{"compound": "Ga1 Pd1 Sc1 (10-10) surface", "space_group": "No. 189", "system": "12.6 Å thick film", "method": "r²SCAN", "mean distance to the nearest neighbour [Å]": 2.656, "distance between the film's outermost nuclei [Å]": 10.91, "shortest distance between two atoms [Å]": 2.584}
{"compound": "EuIn4", "system": "(110) film, about 9 Å thick, with Mg for the outermost In", "method": "r2SCAN+SOC", "calculated band gap [eV]": 0.00}
{"compound": "ordered W0.5Mo0.5S1.5Te0.5", "space_group": "No. 6", "method": "TASK", "hole mass (harmonic mean over directions) [m_e]": 0.974}
{"compound": "Pt3 S2 Se4", "system": "Te incorporated on the Se sublattice (site 1 of 2) in a sheet, substitution level 1/12", "method": "r²SCAN", "lattice constant a [Å]": 3.656, "lattice constant b [Å]": 19.00, "height between the outermost atoms [Å]": 3.092, "mean distance from the doped site to its 3 nearest neighbours [Å]": 2.646, "change in area per atom [%]": 0.700}
{"compound": "Ba3ScPb2O9", "space_group": "P-3m1", "system": "neutral Ba vacancy (site 2 of 2), 30-atom cell", "method": "DFT-LDA", "density of states within about 0.4 eV of the Fermi level [states/eV per atom]": 0.861}
{"compound": "Al2 Co1 Cu3 Ti2", "space_group": "No. 6", "system": "Hg incorporated on the Al sublattice (5-fold site), substitution level 1/8", "method": "r²SCAN", "remark": "doubtful: the result may have an error that comes from the set-up or the analysis", "mean distance from the doped site to its 5 nearest neighbours [Å]": 2.700}
{"compound": "Ni2 Pd1 S4", "space_group": "No. 141", "system": "neutral Ni monovacancy, 28-site supercell", "method": "r²SCAN", "density of states within about 0.4 eV of the Fermi level [states/eV per atom]": 0.535}
{"compound": "Ca2SnO4", "space_group": "Pbam", "system": "Pb substituting for Sn, 1 in 4", "method": "GGA-PBEsol", "substitution energy [eV]": 2.52}